formula	symmetry	method	result
Pt3Au2Ga8	Cmmm, orthorhombic	r2SCAN	Ga 4p orbital occupancy per atom 2.0; centroid of the occupied Ga 4p PDOS (EF = 0) -4.43 eV
Cs2LiAsO4	Cmc21	r2SCAN	nearest-neighbour As–O distance 1.69 Å; nearest-neighbour Li–O distance 1.92 Å; nearest-neighbour Cs–O distance 3.05 Å
Li4PTe	P-1	r2SCAN	effective mass of electrons along the crystallographic a axis 0.088 mₑ; electron effective mass along a direction 18° from [001] 6.1 mₑ; electron effective mass m* along a direction tilted 6° from the reciprocal axis b* 15 mₑ
Sc2Pt4InAl	P-3m1, trigonal	r2SCAN	position of the reflectivity dip 530 nm; reflectivity at the dip 41 %
CuCoF5	C2/c	r²SCAN+U	formation energy from the elements -2.0 eV atom⁻¹
ZrCrAl	Imma, orthorhombic	r2SCAN	μ_Zr 0.51 Bohr magnetons
FeNi14Pd	Amm2, orthorhombic	r2SCAN	Fermi-level density of states 1.06 per eV per atom
SrCaCu(PO4)2	P-1, triclinic	r2SCAN	calculated Eg (direct) 1.94 eV